Calculated properties

hexagonal B2 In1 (space group #191) by HSE06 → volume per atom 11.5 Å^3/atom
HfZrNi2Si2Ge2 (space group Pm), 2 + 2 superlattice by r2SCAN → mass density 7.901 g cm⁻³, average nearest-neighbor distance ⟨d_NN⟩ 2.494 Å, lattice parameter along the a axis 7.473 Å, b-axis length 3.729 Å, length of lattice vector c 8.878 Å, angle β between the conventional lattice vectors a and c 90.01 degrees
orthorhombic Pd1 S1 Te1 (space group #19) by SevenNet-l3i5 (machine-learned potential) (remark: doubtful: it relaxed to a cell whose proportions differ from the given one's by over 8%) → ΔH_f -0.27 eV atom⁻¹
orthorhombic Au1 Pd1 V1 (space group #47), superlattice, 1/1 stacking by SevenNet-l3i5 (machine-learned potential) → ΔH_f -0.14 eV atom⁻¹
tetragonal As1 Cu1 Zr4 (space group #124) by MS-B86bl (remark: doubtful: it includes the strain energy of another functional's geometry) → ΔH_f -0.54 eV atom⁻¹
tetragonal Rh1 Ti4 Zn1 (space group #129), superlattice, 2/2 stacking by PET-MAD-S 1.6 (machine-learned potential) → shear modulus (VRH average) 59.45 GPa, Young's modulus E in the Hill approximation 153.8 GPa, VRH Poisson's ratio 0.293, polycrystalline longitudinal sound velocity 5.659 km/s, polycrystalline shear wave velocity 3.061 km/s, elastic Debye temperature θ_D 406.2 K
rhombohedral Ce1 O4 Sn1 (space group #166), superlattice, 2/2 stacking by HSE06 → theoretical energy band gap 2.84 eV
neptunyl difluoride, sheet, parallel-stacked bilayer, O on top of O by BEEF-vdW → magnetic moment per atom 0.20 Bohr magnetons per atom
NaRhSe2 (space group R-3m) by BEEF-vdW → volume per atom 21.1 Å^3/atom
monoclinic Hf1 N1 Ti1 (space group #10) by SG4 (remark: doubtful: it includes the strain energy of another functional's geometry) → ΔH_f -1.35 eV atom⁻¹
hexagonal Cu1 Ga1 Zr1 (space group #194) by LDA → average DOS within approximately ±0.4 eV of the Fermi level 0.705 states/eV per atom
orthorhombic As1 Mo2 P1 (space group #25), superlattice, 2/2 stacking by PBEsol → average DOS within approximately ±0.4 eV of the Fermi level 0.445 states/eV per atom
K2AlInSb2 (space group Cm), 3 + 3 superlattice by HSE06 → mass density 3.674 g cm⁻³, average nearest-neighbor distance ⟨d_NN⟩ 3.003 Å, lattice parameter along the a axis 34.10 Å, b-axis length 4.593 Å, length of lattice vector c 8.139 Å, angle β between the conventional lattice vectors a and c 99.58 degrees
rhombohedral Cs2 Ge1 I6 Sn1 (space group #160), superlattice, 2/2 stacking by PBEsol → volume per atom 42.9 Å^3/atom
monoclinic Mg1 O4 Sr1 (space group #5) by MACE-MPA-0 (machine-learned potential) → volume per atom 12.7 Å^3/atom
cubic Al3 Fe1 La1 (space group #221) by r2SCAN → average DOS within approximately ±0.4 eV of the Fermi level 0.333 states/eV per atom